DFT results

We ran HISS on sodium substituting for zinc complexed with an oxygen vacancy in ZnO (total magnetic moment 0 μB for q = +1 and 1 μB for q = 0) (remark: one charge is never the lowest (negative U)) and found that its ΔQ (+1/0) is 6.10 amu^½ Å and its maximum atomic displacement between charge states +1 and 0 is 0.43 Å.
We ran r²SCAN+rVV10 on tetragonal (P42/nmc) ZrO2 with Sn on 6.25% of the cation sites (clamped to the polar phase's (001) plane at 0% biaxial strain, in its own lowest orientation, one quasi-random Zr30Sn2O64 cell) and found that its mean Bader charge on Sn atoms is 2.58 e, its mean Bader charge on Zr atoms is 2.70 e and its mean Bader charge on O atoms is -1.34 e.
We ran rev-vdW-DF2 on an ordered monolayer of the thiol C2H6S (R-SH → RS* + ½ H2, R = ethyl) on bare RuAl(110) (5.32 molecules per nm², 2 per cell) (remark: this kind of calculation missed its lab check; r2SCAN+rVV10's magnetism here may be an artefact; such changes were mostly too negative) and found that its ΔΦ is -1.38 eV.
We ran HSE06 hybrid DFT on chlorine substituting for carbon complexed with phosphorus substituting for carbon in 4H-SiC (most favourable atomic arrangement for each defect charge) (remark: the pair may not be bound; not checked against measurements) and found that its relaxation volume of the defect with charge +1, electron chemical potential at the VBM is 24.9 Å^3, its relaxation volume ΔV$_{rel}$ of the +1 charge state, Fermi energy at the conduction band edge is 25.3 Å^3, its biaxial strain coefficient of the formation energy ((001) plane, tensile strain positive) in charge state +1, Fermi energy at the valence-band maximum is -665 meV/%, its strain sensitivity of the defect formation energy under [100] uniaxial tensile stress, signed minimum over orientations (q = +1, Fermi level at VBM) is -301 meV/% and its maximum strain derivative of the defect formation energy over orientations, uniaxial tension along [100], charge state +1, Fermi level at the VBM is -236 meV/%.
We ran r²SCAN with HSE06 band edges on manganese substituting for titanium in rhombohedral Pb$_{2}$ZrTiO$_{6}$ (R3m, #160) (remark: a charge may not be stable; a lower state may be missing; a further charge may be stable; this method missed its lab check) and found that its highest stable charge state is 3 e.
We ran HSE06 on r²SCAN geometries on a Ga atom (bonded to 4 O; 3.61 Å from the defect) at interstitial H (charge +1; as a hydroxyl; nearest metals Ga at 2.4 Å, Ga at 2.5 Å, Zn at 2.9 Å, In at 3.1 Å and Ga at 3.2 Å) in a-InGaZnO (In:Ga:Zn = 1:2:1) (remark: such values missed their lab check; a learned potential made the glass) and found that its ⁷¹Ga quadrupole coupling C_Q (eQV_zz/h) is -7.6 MHz.
We ran r2SCAN meta-GGA on an O atom (bonded to 3 Ga; 2.88 Å from the defect) at an O vacancy holding one H (charge -1; as H on metal; the missing O was bonded to 3 Ga; nearest metals Ga at 1.6 Å, Ga at 1.7 Å, Ga at 2.2 Å, Zn at 3.3 Å and Ga at 3.5 Å) in amorphous Ga-Zn oxide (Ga:Zn = 2:1) (remark: not checked against measurements; a learned potential made the glass; metals trap two of the electrons; without the cell's charged background, about 0.2 eV higher per unit of positive charge; with the core hole its sign may differ) and found that its initial-state ΔBE(O 1s) vs. the O mean in the defect-free film is 0.02 eV and its O 1s binding energy shift in the initial-state approximation, relative to the same atom without the defect is -0.35 eV.
When the etch step (*N)2(*NH)SiH + HF(g) + NH3(g) → (*N)2(*NH)SiF + H2(g) + NH3(g) (HF replacing H, with NH3 as the proton's relay) on β-Si$_{3}$N$_{4}$ (0001) slab, Si-H coverage 6.0 nm⁻² and NH coverage 6.0 nm⁻² (1.50 nm² supercell) is calculated with HSE06-D3(BJ)//r²SCAN+rVV10 with a ωB97M-V cluster correction (remark: not checked against measurements), the ΔE$_{ads}$ of the co-adsorbed reactant pair (negative if favorable) is -1.04 eV, the energy of reaction for infinitely separated reactants and products is -1.52 eV, the relative energy of the adsorbed product state (separated reactants = 0) is -1.89 eV and the E$_{des}$ (both gaseous products together) is 0.37 eV.
We ran r2SCAN meta-GGA on an O atom (bonded to 1 In and 3 Zn; 3.22 Å from the defect) at interstitial H (charge -1; as H on metal; nearest metals Zn at 1.6 Å, Zn at 1.7 Å, In at 2.8 Å, Zn at 2.8 Å and Zn at 3.3 Å) in amorphous In-Zn-O with In:Zn = 1:2 (remark: not checked against measurements; a learned potential made the glass; usually not the lowest form at this charge; without the cell's charged background, about 0.2 eV higher per unit of positive charge; with the core hole its sign may differ) and found that its initial-state ΔBE(O 1s) vs. the O mean in the defect-free film is 0.34 eV and its O 1s binding energy shift in the initial-state approximation, relative to the same atom without the defect is 0.00 eV.
We ran r²SCAN+rVV10 on polar orthorhombic (Pca21) Hf0.75Zr0.25O2 with Gd on 12.5% of the cation sites and compensating vacancies on 3.12% of the O sites (stress-free, one quasi-random Hf21Zr7Gd4O62 cell) and found that its mean Bader charge on Gd atoms is 2.21 e, its mean Bader charge on Hf atoms is 2.72 e, its mean Bader charge on Zr atoms is 2.68 e and its mean Bader charge on O atoms is -1.37 e.
We ran HSE06 on r²SCAN geometries on an In atom (bonded to 4 O; 3.77 Å from the defect) at an O vacancy (charge 0; the missing O was bonded to 3 In; nearest metals In at 1.8 Å, In at 2.0 Å, In at 2.6 Å, In at 3.5 Å and In at 3.8 Å) in am-In$_{2}$O$_{3}$ (remark: such values missed their lab check, which had only other elements; a learned potential made the glass; the structure isn't a minimum in HSE06; the sign means little, as η is near 1) and found that its C_Q(¹¹⁵In) is -122 MHz.
When an In atom (bonded to 2 C and O, and to O of the surface) of intact adsorbed InMe2(OiPr) on α-cristobalite SiO$_{2}$(101) with 4.9 Q³ silanols/nm² (adsorbate coverage of 0.61 per nm²) is calculated with HSE06 ΔSCF on r²SCAN+rVV10 geometries (remark: its lab check passed, but had no case like this; its calibration, in a metal, may not carry over; at best metastable, as a reacted form is lower), the E$_{B}$(In 3d5/2) (adsorbate-free surface E$_{vac}$ = 0, calibrated to one experimental line) is 450.62 eV.